Calculated properties

* CsCdSbSe3 (Cc, No. 9): r²SCAN+rVV10 ΔHf -0.79 eV/atom
* Nb4Mo3Pd (Im-3m, No. 229): r²SCAN+rVV10 volume 16.5 Å^3/atom